LaZnSi in I-4m2, #119
functional: DFT-r2SCAN
unscreened free-electron (Drude) plasma energy: 2.95 eV
unscreened plasma energy (minimum over polarisation directions): 2.89 eV
lowest plasmon energy ħω_pl: 13.58 eV
solar absorptance at zero transmittance: 51 %
T_vis of a 10 nm film: 27 %
hyperbolic spectral bandwidth Δ(ħω): 0.00 eV

Ag4Sn2Te5 in R-3m
functional: r²SCAN+rVV10
lightness (L*): 77
CIELAB a* (+ red, − green): -1
b* coordinate in CIELAB colour space: -4
chroma C*: 5

Na2FeSnS4 in I-4, #82
functional: r²SCAN+rVV10 shifted to the HSE06 gap
index of refraction at 589 nm for light polarized perpendicular to the c-axis: 2.35
n (E ∥ c, λ = 589 nm): 2.30

Sc3Mg2Ag in P4/mmm, #123
functional: DFT-r2SCAN
NN Sc–Ag separation: 2.97 Å
NN Sc–Mg separation: 3.09 Å

C24H16CuF6O4 in P-1, #2
functional: r²SCAN+rVV10
energy above the convex hull: 259 meV/atom
E_coh per atom: 5.19 eV per atom
density ρ: 1.84 g cm⁻³

Rb5PaSe5 in C2/m, #12
functional: r²SCAN+rVV10
NN Pa–Se separation: 2.73 Å
NN Rb–Se separation: 3.22 Å

Sr2SnSe4 in Ama2
functional: r²SCAN+rVV10
occupation n_5s per Sn atom: 1.3
occupied Sn 5s band center relative to the valence band maximum: -7.57 eV
occupation n_5p per Sn atom: 2.1
occupation n_4p per Se atom: 5.0
occupied Se 4p band center relative to the valence band maximum: -1.49 eV

MgZn(TeO3)2 in C2/c, #15
functional: DFT-HSE06
calculated Eg: 4.0 eV

K2Be2SnF8 in R-3m, #166
functional: DFT-r2SCAN
electron effective mass m*: 1.50 m₀

CsTi2(PO3F)2(PO4)F2 in P2/c, #13
functional: DFT-r2SCAN
mean Bader atomic volume of cesium: 38.0 Å3
mean Bader atomic volume of titanium: 6.7 Å3
mean Bader atomic volume of phosphorus: 2.8 Å3
mean Bader atomic volume of oxygen: 16.4 Å3
mean Bader atomic volume of fluorine: 16.5 Å3

SrLaAuS3 in P21/m, #11
functional: r²SCAN+rVV10
abs(CQ) for La: 19.1 MHz
highest La NQR frequency: 4.07 MHz

Zr3C2N in I4/mmm, #139
functional: DFT-r2SCAN
unscreened free-electron (Drude) plasma energy: 5.35 eV
unscreened plasma energy (minimum over polarisation directions): 5.28 eV
lowest plasmon energy ħω_pl: 15.81 eV
solar absorptance at zero transmittance: 53 %
T_vis of a 10 nm film: 48 %
hyperbolic spectral bandwidth Δ(ħω): 0.00 eV

Pd7Te3 in C2/m, #12
functional: DFT-r2SCAN
ρ × λ (worst axis): 22.0 ×10⁻¹⁶ Ω m²

Mg2TiRh2 in Cmmm, #65
functional: DFT-r2SCAN
mean Bader atomic volume of magnesium: 10.6 Å3
mean Bader atomic volume of titanium: 9.0 Å3
mean Bader atomic volume of rhodium: 27.8 Å3

MoRh in P4/mmm
functional: DFT-r2SCAN
interband ε2 at 0.5 eV: 22
interband ε2 at 0.75 eV: 28
interband ε2 at 1 eV: 40
interband ε2 at 1.25 eV: 55
interband ε2 at 1.5 eV: 56
interband ε2 at 2 eV: 42

MnCoB2 in Amm2, #38
functional: DFT-r2SCAN
abs(CQ) for Co: 62.3 MHz
highest Co NQR frequency: 13.2 MHz